{"compound": "FeIr2B", "space_group": "No. 187", "method": "DFT-r2SCAN", "magnetization M [Bohr magnetons per atom]": 0.8}
{"compound": "Sc4Ni2In3Si", "space_group": "No. 10", "method": "DFT-r2SCAN", "remark": "the magnetic order is undecided", "magnetization M [Bohr magnetons per atom]": 0.0}
{"compound": "Li7VAl7Si8", "space_group": "No. 216", "method": "DFT-r2SCAN", "magnetization M [Bohr magnetons per atom]": 0.0}
{"compound": "NiGe6", "space_group": "No. 4", "method": "DFT-r2SCAN", "magnetization M [Bohr magnetons per atom]": 0.0}
{"compound": "Zn3In2N4", "space_group": "No. 139", "method": "DFT-r2SCAN", "magnetization M [Bohr magnetons per atom]": 0.0}
{"compound": "Cu2BeO3", "space_group": "No. 115", "method": "r²SCAN+U", "magnetization M [Bohr magnetons per atom]": 0.0}
{"compound": "V2SiO6", "space_group": "C2/c", "method": "r²SCAN+U", "magnetization M [Bohr magnetons per atom]": 0.0}
{"compound": "MgNi3P2", "space_group": "No. 38", "method": "DFT-r2SCAN", "magnetization M [Bohr magnetons per atom]": 0.0}